Simulation summary

[GGA-PBEsol] Pb4Te3Se (Pm-3m) (remark: doubtful: the cell and its end members may not have kept one structure): ΔH_mix relative to PbSe (Fm-3m) and PbTe (Fm-3m) = 23.02 meV/atom